Simulation summary

hexagonal TeO3 (P6322, hexagonal), temp. 300 K by DFT (r2SCAN) => median group velocity of heat-carrying phonons along the direction of lowest thermal conductivity 2.9 km s⁻¹, median relaxation time of heat-carrying phonons along the lowest-κ direction 43 ps
LaMg3As3 (R-3), at 600 K by r2SCAN+rVV10 => κph ∥ a 2.1 W m-1 K-1, phonon thermal conductivity along b 2.1 W m-1 K-1, c-axis lattice thermal conductivity 2.1 W m-1 K-1
cubic Mg2Ge by DFT (r2SCAN) => average on-site IFC (Mg) 73 N/m, average on-site IFC (Ge) 111 N/m
Cu3AsSe2S2 (C2) by r2SCAN + SOC (remark: The undoped crystal's own electrons and holes change the coefficient by 10 μV/K or more up to 10²¹ per cm³ at 300 K, up to 10²¹ at 600 K and up to 10²¹ at 900 K, and the second set's often at heavier doping and lower temperature too. Those values hang on the overlap, and on giving electrons and holes the same relaxation time. r2SCAN can close a real gap. HSE06 gives these bands a gap of 0.21 eV) => intrinsic conductivity per unit relaxation time (σ/τ) at T = 300 K 28 ×10¹⁸ per Ω m s, intrinsic conductivity per unit relaxation time (σ/τ) at T = 600 K 33 ×10¹⁸ per Ω m s, intrinsic conductivity per unit relaxation time (σ/τ) at T = 900 K 39 ×10¹⁸ per Ω m s